DFT results

| crystal | system | method | remark | O 1s BE shift (initial state only) vs. mean O BE of the defect-free film [eV] | O 1s BE shift (initial state only, same atom, defective minus pristine) [eV] |
|---|---|---|---|---|---|
| amorphous InGaZnO<sub>4</sub> with a low mass density of 5.53 g cm⁻³ | O atom (bonded to 2 In and 2 Zn; 3.06 Å from the defect) at interstitial H (charge -1; as a hydroxyl; nearest metals In at 2.5 Å, In at 2.7 Å, Zn at 2.7 Å, In at 2.7 Å and In at 2.9 Å) | r2SCAN | not checked against measurements; a learned potential made the glass; metals trap two of the electrons, and in HSE06 such forms are almost never as stable as charge +1; includes a lasting rearrangement of the glass; without the cell's charged background, about 0.2 eV higher per unit of positive charge; with the core hole its sign may differ | -0.07 | -0.36 |